transition-state theory on rev-vdW-DF2//r2SCAN+rVV10 predicts that the reaction Br* + H* → HBr(g) (recombinative desorption) at two bonded surface atoms (Si-Br and Si-H) on otherwise H-saturated Si(110) (surface cell area 1.25 nm²) (remark: r2SCAN+rVV10 missed its lab check on barriers; the products lie above the transition state; the saddle may be that of another motion) has a log10 of the rate coefficient for crossing the barrier, in s⁻¹, at 400 °C of -5.9, a log10 of the rate coefficient for crossing the barrier, in s⁻¹, at 600 °C of -1.5, a log10 of the rate coefficient for crossing the barrier, in s⁻¹, at 800 °C of 1.3 and a log10 of the rate coefficient for crossing the barrier, in s⁻¹, at 1000 °C of 3.2.